Computed values

tetragonal BaTiO3 (P4mm), neutral O vacancy (next to 1 Ti), 30-atom cell by SCAN+rVV10 => highest spin moment of any atom 0.245 Bohr magnetons
RbGeVCl6(11-20) (P312, trigonal), 6.5 Å thin film by HSE => highest spin moment of any atom 1.761 Bohr magnetons
Sr2CuGe2O7(100) (P-42_1m, tetragonal), 4.1 Å thin film by SOGGA => highest spin moment of any atom 0.524 Bohr magnetons
Ru2Ir9Co (P4/mmm) by GGA-PBEsol (remark: doubtful) => highest spin moment of any atom 0.549 Bohr magnetons
Cs2AgNbSe4 (Fddd), Ti substituting for Nb, 1 in 4 by r²SCAN => highest spin moment of any atom 0.111 Bohr magnetons
Pt-Ag compound Pt4Ag, (101) slab, parent-cubic {531} orientation, thickness of about 10 Å, with replacement of the outermost platinum by rhodium by BEEF-vdW (remark: doubtful) => highest spin moment of any atom 0.681 Bohr magnetons
Mn-Au-Cu-Al compound MnAuCuAl (F-43m, cubic) by SOGGA => highest spin moment of any atom 3.533 Bohr magnetons, spin-orbit-induced magnetic anisotropy energy (positive for an easy axis) 0.000 meV atom⁻¹, magnetocrystalline anisotropy energy per unit volume (positive values favor an easy axis) 0.000 MJ/m³, orbital moment m_orb of the most strongly magnetic element 0.009 Bohr magnetons
MnCr2TiSe6 (manganese chromium titanium selenide) (R3, rhombohedral), Sn incorporated on the Cr sublattice (site 1 of 2), 1 out of 6 by B3PW91 (remark: doubtful) => highest spin moment of any atom 4.393 Bohr magnetons